gaseous AlMe2(hfac), name: (hexafluoroacetylacetonato)dimethylaluminium by G0W0@ωB97X-D3(BJ)//ωB97X-D3(BJ) (remark: not checked against measurements) -> binding energy of occupied level 14 counted down from the HOMO, degenerate levels counted once 17.4 eV, binding energy of occupied level 15 counted down from the HOMO, degenerate levels counted once 17.4 eV, binding energy of occupied level 16 counted down from the HOMO, degenerate levels counted once 18.2 eV, binding energy of occupied level 17 counted down from the HOMO, degenerate levels counted once 19.2 eV, binding energy of occupied level 18 counted down from the HOMO, degenerate levels counted once 19.5 eV, binding energy of occupied level 19 counted down from the HOMO, degenerate levels counted once 20.9 eV
gaseous Se(NMe2)2, name: bis(dimethylamido)selenium by G0W0@ωB97X-D3(BJ)//ωB97X-D3(BJ) (remark: not checked against measurements) -> binding energy of occupied level 14 counted down from the HOMO, degenerate levels counted once 20.4 eV, binding energy of occupied level 15 counted down from the HOMO, degenerate levels counted once 22.7 eV, binding energy of occupied level 16 counted down from the HOMO, degenerate levels counted once 23.0 eV, binding energy of occupied level 17 counted down from the HOMO, degenerate levels counted once 27.6 eV, binding energy of occupied level 18 counted down from the HOMO, degenerate levels counted once 28.3 eV
gaseous Si(SiMe3)F3, name: trifluoro(trimethylsilyl)silane by G0W0@ωB97X-D3(BJ)//ωB97X-D3(BJ) (remark: not checked against measurements) -> binding energy of occupied level 14 counted down from the HOMO, degenerate levels counted once 22.6 eV, binding energy of occupied level 15 counted down from the HOMO, degenerate levels counted once 23.5 eV, binding energy of occupied level 16 counted down from the HOMO, degenerate levels counted once 37.2 eV, binding energy of occupied level 17 counted down from the HOMO, degenerate levels counted once 37.9 eV
gaseous TeCl(NEt2), name: chloro(diethylamido)tellurium by G0W0@ωB97X-D3(BJ)//ωB97X-D3(BJ) (remark: not checked against measurements) -> binding energy of occupied level 14 counted down from the HOMO, degenerate levels counted once 18.3 eV, binding energy of occupied level 15 counted down from the HOMO, degenerate levels counted once 20.7 eV, binding energy of occupied level 16 counted down from the HOMO, degenerate levels counted once 20.7 eV, binding energy of occupied level 17 counted down from the HOMO, degenerate levels counted once 23.2 eV, binding energy of occupied level 18 counted down from the HOMO, degenerate levels counted once 24.5 eV, binding energy of occupied level 19 counted down from the HOMO, degenerate levels counted once 24.6 eV
gaseous Te(CF3)2, name: bis(trifluoromethyl)tellurium by G0W0@ωB97X-D3(BJ)//ωB97X-D3(BJ) (remark: not checked against measurements) -> binding energy of occupied level 14 counted down from the HOMO, degenerate levels counted once 38.5 eV
gaseous InCpCl2, name: dichloro(cyclopentadienyl)indium by G0W0@ωB97X-D3(BJ)//ωB97X-D3(BJ) (remark: not checked against measurements) -> binding energy of occupied level 14 counted down from the HOMO, degenerate levels counted once 25.5 eV, binding energy of occupied level 15 counted down from the HOMO, degenerate levels counted once 25.5 eV, binding energy of occupied level 16 counted down from the HOMO, degenerate levels counted once 25.9 eV, binding energy of occupied level 17 counted down from the HOMO, degenerate levels counted once 27.4 eV
gaseous Si(OEt)2, name: diethoxosilicon by G0W0@ωB97X-D3(BJ)//ωB97X-D3(BJ) (remark: not checked against measurements) -> binding energy of occupied level 14 counted down from the HOMO, degenerate levels counted once 20.7 eV, binding energy of occupied level 15 counted down from the HOMO, degenerate levels counted once 24.3 eV, binding energy of occupied level 16 counted down from the HOMO, degenerate levels counted once 30.7 eV, binding energy of occupied level 17 counted down from the HOMO, degenerate levels counted once 31.4 eV
gaseous ZnEt(iPr), name: ethyl(isopropyl)zinc by G0W0@ωB97X-D3(BJ)//ωB97X-D3(BJ) (remark: not checked against measurements) -> binding energy of occupied level 14 counted down from the HOMO, degenerate levels counted once 19.8 eV, binding energy of occupied level 15 counted down from the HOMO, degenerate levels counted once 22.0 eV, binding energy of occupied level 16 counted down from the HOMO, degenerate levels counted once 23.6 eV, binding energy of occupied level 17 counted down from the HOMO, degenerate levels counted once 24.3 eV